Calculations on LuYCl2Br4 [No. 5] with r2SCAN+D3(BJ) yield a volume of 32.8 A^3/atom.
Calculations on Tl2KBr3 [No. 71] with r2SCAN+SOC (remark: doubtful: it includes the strain energy of another functional's geometry) yield a formation energy per atom of -1.34 eV per atom.
With r2SCAN+D3(BJ), we obtain for Rh5V4 [No. 139] a density of states within about 0.2 eV of the Fermi energy of 1.137 states/eV per atom.
With r2SCAN, we obtain for Cu_i (q = 0) in Cu2Sr5O8 [No. 139] (45-site supercell) a calculated energy gap between occupied and unoccupied states of 0.000 eV.
Calculations on Co3Fe [No. 164] with r2SCAN yield a density of states within about 0.4 eV of the Fermi energy of 0.882 states/eV per atom, a spin polarization ratio near the Fermi energy of -71.40 % and a largest single-site spin moment (m_max) of 2.591 μB.
Calculations on Bi substituting for Sb (next to 1 Au, 2 Pd and 1 Sb) in Pd3AuSb8 [R-3] (1 in 16) with r2SCAN+rVV10+SOC yield a density of states within about 0.4 eV of the Fermi energy of 0.339 states/eV per atom.
With PBEsol, we obtain for Hg_i (q = 0) in Hg4S3Se [No. 156] (48-site supercell) a maximum host-atom displacement of 0.246 angstrom.
Calculations on Ag_Mg in zincblende magnesium selenide (1 in every 27 substituted) with r2SCAN yield a total spin magnetic moment of the cell of 1 μB and a largest single-site spin moment (m_max) of 0.176 μB.